Simulation summary

* Co2Pd3Ni3Ge8 in Pm, +1.6% biaxial strain in the (100) plane: r2SCAN DOS near EF (about ±0.4 eV) 0.352 states/eV per atom
* Ge9Sn2Si in Cm: LDA DOS near EF (about ±0.4 eV) 0.056 states/eV per atom
* WSe3 in P6/mmm: PBE DOS near EF (about ±0.4 eV) 0.732 states/eV per atom
* Ta2NbWO8 in Imm2, -0.8% biaxial strain parallel to (001): r2SCAN DOS near EF (about ±0.4 eV) 0.364 states/eV per atom
* ZrTiMo2Si8 in Pm: PBEsol DOS near EF (about ±0.4 eV) 0.420 states/eV per atom
* ferberite (iron tungstate), +2% uniaxial deformation along [001]: r2SCAN (remark: doubtful) DOS near EF (about ±0.4 eV) 0.422 states/eV per atom, spin polarization around the Fermi energy -99.26 %
* ScVNb2O8 in C222, at the lattice parameters of ScAlNb2O8: WC DOS near EF (about ±0.4 eV) 0.368 states/eV per atom, spin polarization around the Fermi energy 86.99 %, maximum site-projected spin moment 1.531 Bohr magnetons
* Zr3AlC2 MAX phase: r2SCAN DOS near EF (about ±0.4 eV) 0.263 states/eV per atom
* ScBAs2 in Cm, +3% biaxial strain parallel to (001): r2SCAN DOS near EF (about ±0.4 eV) 0.209 states/eV per atom
* TiZn in R-3m: PBE DOS near EF (about ±0.4 eV) 0.928 states/eV per atom, VRH shear modulus G 42.63 GPa, polycrystalline Young's modulus (Hill) 111.0 GPa, relative energy E_rel vs. the CsCl-type polymorph 148.6 meV/atom, Voigt-Reuss-Hill Poisson ratio ν_VRH 0.302, polycrystalline P-wave velocity 5.057 km s⁻¹
* NbMo3S8 in Imm2, +0.8% biaxial strain in the (010) plane: LDA (remark: doubtful) DOS near EF (about ±0.4 eV) 0.239 states/eV per atom
* HfTi2NbO8 in Cmmm, at the lattice parameters of HfTi2VO8: PBEsol (remark: doubtful) DOS near EF (about ±0.4 eV) 0.350 states/eV per atom
* ZrRu6Ge3Si3 in P-6m2, on the lattice of ZrCo6Ge3Si3: r2SCAN DOS near EF (about ±0.4 eV) 0.702 states/eV per atom
* Ag2FeNi3O8 in R-3m: LDA DOS near EF (about ±0.4 eV) 0.528 states/eV per atom, spin polarization around the Fermi energy -33.28 %, maximum site-projected spin moment 1.040 Bohr magnetons
* Au3Cu5Sn8 in P-3m1: PW91 DOS near EF (about ±0.4 eV) 0.348 states/eV per atom
* SbB5P6 in Amm2: PBE DOS near EF (about ±0.4 eV) 0.279 states/eV per atom
* TiSn3Se8 in C2/m, +2% biaxial strain parallel to (100): SCAN DOS near EF (about ±0.4 eV) 0.187 states/eV per atom
* TaMoSn2S8 in Pmm2: r2SCAN+rVV10 DOS near EF (about ±0.4 eV) 0.328 states/eV per atom
* InBi2Ga3N6 in P31m: r2SCAN+rVV10 DOS near EF (about ±0.4 eV) 0.056 states/eV per atom
* RbMo2O6 in Fd-3m: LDA DOS near EF (about ±0.4 eV) 0.484 states/eV per atom, spin polarization around the Fermi energy 26.19 %, maximum site-projected spin moment 0.187 Bohr magnetons
* ZrP2 in Pnma, -1.5% uniaxial strain along [010]: revPBE (remark: doubtful: the average over energy may be far from the value at the Fermi level itself, and can even change the other way) DOS near EF (about ±0.4 eV) 0.180 states/eV per atom
* PdSe2 in Pbca: optB88-vdW (remark: doubtful: the cell's symmetry or starting geometry may have kept it from a lower structure) DOS near EF (about ±0.4 eV) 0.605 states/eV per atom
* Sc4Ir7Co in C2/m, +1.6% uniaxial deformation along [001]: r2SCAN DOS near EF (about ±0.4 eV) 0.786 states/eV per atom
* NaVPO5 in C2/c, treated as non-magnetic: r2SCAN DOS near EF (about ±0.4 eV) 0.481 states/eV per atom, energy relative to the ferromagnetically initialized configuration 498.7 meV per V atom